DFT results

compound; space group; system; method; remark; net spin moment [μB per atom]
Co3Pt; I4/mmm; -; HSEsol; -; 1.6
PuBi; Fm-3m; (110) surface, 8.9 Å film; PBEsol+SOC; not the ground state; 2.4
Fe2PdAl2B2; Cmmm; (100) surface, 7.2 Å film; hybrid DFT (HSE06); -; 0.7
Cr3Al4; I4/mmm; (100) surface, 6.0 Å film; DFT (r2SCAN); doubtful: the cells may be in different spin or electronic states, so their differences needn't come from the stated change; 0.5
Rh2CoAl; -; thin (11-20)-oriented layer, about 8 Å thick, with Ni for the outermost Al; HSE12; -; 1.1
PtSnV2Se8; C2/m; two-dimensional structure, 2 layers; rVV10; doubtful: the cells may differ in a second way, such as a distortion that only some of them made, so their differences needn't come from the stated change; 0.2
MnFe2Ge(1 1 0) surface; Fm-3m; 4.0 Å film; hybrid DFT (HSE06); -; 2.5
PtNi5; P4/mmm; -; DFT (r2SCAN); -; 0.7
LuFeO3 orthoferrite(1 0 0) surface; -; 5.5 Å film; HSE12s; -; 1.0
Ta3WMn2(1 0 1) surface; P4/mmm; 11.7 Å film; DFT (LDA); doubtful: the result may owe much to the strain of another method's geometry; 0.3
GdCuS2; P21/c; (100) surface, 12.5 Å film; DFT (r2SCAN); -; 1.8
Fe3B4(0 1 0) surface; Immm; 7.4 Å film; DFT-PBEsol; -; 0.5
USbS(1 0 0) surface; P4/nmm; 4.0 Å film; hybrid DFT (HSE06); -; 1.0
TaMo2C; -; thin (11-20)-oriented layer, about 8 Å thick (on the ordered crystal's own axes), with V for the outermost Mo; DFT-PBEsol; -; 0.2
SrNiF4; -; thin (010)-oriented layer, about 7 Å thick (on the ordered crystal's own axes); hybrid DFT (HSE06); not the ground state; 0.3
GdOs2Si2(1 0 0) surface; I4/mmm; 8.3 Å film; hybrid DFT (HSE06); -; 1.4
Ta2W; -; thin (110)-oriented layer, about 9 Å thick ({611} on the underlying cubic axes), with Mn for the outermost W; DFT (r2SCAN); -; 0.4
Sc2CoGa; Fm-3m; -; SOGGA; not the ground state; 0.0
PtCoGe; P3m1; (11-20) surface, 4.0 Å film; DFT-PBEsol; -; 0.6
L12 VNi3; Pm-3m; -; hybrid DFT (HSE06); -; 0.3
YFe2BSi(1 0 0) surface; I4mm; 3.7 Å film; DFT-PBEsol; -; 0.7
Rh4Ni3Ge; I4/mmm; (100) surface, 7.6 Å film; DFT (r2SCAN); -; 0.7
manganese(II) fluorosulfate; P-3; two-dimensional structure, 3 layers; r2SCAN+rVV10; -; 0.5
Fe3Ir(1 0 0) surface; Pmmn; 6.0 Å film; DFT-PBEsol; doubtful; 0.5